Calculated properties

r2SCAN+rVV10 run on Gd2SnO5 (space group C2/m, No. 12) finished: ρ_calc = 7.49 g cm⁻³, decomposition energy (negative if stable) = 32 meV/atom, cohesion energy = 6.41 eV per atom
r2SCAN+U run on FeTiO3F (space group Cc, No. 9) finished: ρ_calc = 4.38 g cm⁻³, decomposition energy (negative if stable) = 11 meV/atom [experiment: FeTiO3F (rutile, P42/mnm): density 4.39 g/cm³ (X-ray density, X-ray cell)]
r2SCAN+rVV10 run on FeTe2 (space group C2/m) finished: ρ_calc = 7.89 g cm⁻³, decomposition energy (negative if stable) = 46 meV/atom, cohesion energy = 3.37 eV per atom, DOS at EF = 0.33 per eV per atom [experiment: FeTe2 (Pnnm): cohesive energy 3.02 eV per atom (atomization enthalpy at 298 K, from formation enthalpy); FeTe2 (marcasite, Pnnm): density 8.07 g/cm³ (from X-ray cell)]
r2SCAN+rVV10 run on NiBTe3 (space group C2/m, No. 12) finished: ρ_calc = 6.66 g cm⁻³, decomposition energy (negative if stable) = 73 meV/atom, cohesion energy = 3.82 eV per atom, DOS at EF = 0.17 per eV per atom
DFT-r2SCAN run on SrAuP (space group P63/mmc) finished: ρ_calc = 7.55 g cm⁻³, decomposition energy (negative if stable) = -106 meV/atom, cohesion energy = 3.92 eV per atom, DOS at EF = 0.04 per eV per atom
DFT-r2SCAN run on AgWOF5 (space group C2/c, No. 15) finished: ρ_calc = 5.56 g cm⁻³, decomposition energy (negative if stable) = 12 meV/atom, cohesion energy = 4.62 eV per atom
r2SCAN+U run on FeZrF6 (space group P-1, No. 2) finished: ρ_calc = 3.50 g cm⁻³, decomposition energy (negative if stable) = 20 meV/atom
r2SCAN+rVV10 run on YSe2F (space group Pmmm) finished: ρ_calc = 4.92 g cm⁻³, decomposition energy (negative if stable) = 264 meV/atom, cohesion energy = 4.84 eV per atom, DOS at EF = 0.29 per eV per atom
DFT-PBEsol run on Ti4CoPd11 (space group Amm2, No. 38) finished: ρ_calc = 10.38 g cm⁻³, decomposition energy (negative if stable) = 23 meV/atom, DOS at EF = 0.29 per eV per atom
r2SCAN+rVV10 run on AgHg4SbTe3 (space group P-43m, No. 215) finished: ρ_calc = 8.23 g cm⁻³, decomposition energy (negative if stable) = 85 meV/atom, cohesion energy = 1.85 eV per atom, DOS at EF = 0.05 per eV per atom
DFT-r2SCAN run on Sn5Ge4 (space group P3, No. 143) finished: ρ_calc = 5.49 g cm⁻³, decomposition energy (negative if stable) = 59 meV/atom, cohesion energy = 3.48 eV per atom, DOS at EF = 0.13 per eV per atom
DFT-r2SCAN run on SrNb (space group P21/c, No. 14) finished: ρ_calc = 4.17 g cm⁻³, decomposition energy (negative if stable) = 59 meV/atom, cohesion energy = 4.05 eV per atom, DOS at EF = 0.90 per eV per atom
DFT-r2SCAN run on V2Cr2C3 (space group R-3m, No. 166) finished: ρ_calc = 6.02 g cm⁻³, decomposition energy (negative if stable) = 40 meV/atom, cohesion energy = 5.90 eV per atom, DOS at EF = 0.48 per eV per atom
DFT-r2SCAN run on Ba2CuTe3 (space group P1, No. 1) finished: ρ_calc = 5.40 g cm⁻³, decomposition energy (negative if stable) = 50 meV/atom, cohesion energy = 3.86 eV per atom, DOS at EF = 0.18 per eV per atom
r2SCAN+rVV10 run on K3LaBi2Se6 (space group C2/m, No. 12) finished: ρ_calc = 5.19 g cm⁻³, decomposition energy (negative if stable) = 0 meV/atom, cohesion energy = 3.68 eV per atom
DFT-r2SCAN run on Cu2MnAl-type Ti2MnAl finished: ρ_calc = 5.07 g cm⁻³, decomposition energy (negative if stable) = 116 meV/atom, cohesion energy = 4.30 eV per atom, DOS at EF = 0.17 per eV per atom
r2SCAN+U+rVV10 run on TiN2O6 (space group P1, No. 1) finished: ρ_calc = 2.37 g cm⁻³, decomposition energy (negative if stable) = 33 meV/atom
r2SCAN+rVV10 run on Ru2P2Se (space group P21/c) finished: ρ_calc = 7.49 g cm⁻³, decomposition energy (negative if stable) = 104 meV/atom, cohesion energy = 5.21 eV per atom
DFT-r2SCAN run on Mo5N4 (space group R3m) finished: ρ_calc = 9.25 g cm⁻³, decomposition energy (negative if stable) = 26 meV/atom, cohesion energy = 5.72 eV per atom, DOS at EF = 0.40 per eV per atom
DFT-r2SCAN run on potassium permanganate (space group Pnma, No. 62) finished: ρ_calc = 2.79 g cm⁻³, cohesion energy = 4.13 eV per atom [experiment: density 2.7 g/cm³ (orthorhombic, 298 K), cohesive energy 3.8068 eV per atom (298 K)]
r2SCAN+rVV10 run on AgBiRuO4 (space group P-1, No. 2) finished: ρ_calc = 8.55 g cm⁻³, decomposition energy (negative if stable) = 158 meV/atom, cohesion energy = 4.33 eV per atom
r2SCAN+U run on Mn4SiO10 (space group P42/m, No. 84) finished: ρ_calc = 5.05 g cm⁻³, decomposition energy (negative if stable) = 44 meV/atom
DFT-r2SCAN run on Sr5CoP4 (space group P21, No. 4) finished: ρ_calc = 3.58 g cm⁻³, decomposition energy (negative if stable) = 140 meV/atom, cohesion energy = 3.74 eV per atom
DFT-r2SCAN run on KCN (space group P1) finished: ρ_calc = 1.63 g cm⁻³, decomposition energy (negative if stable) = 170 meV/atom, cohesion energy = 4.75 eV per atom [experiment: KCN (cubic, Fm-3m): density 1.52 g/cm³ (298 K)]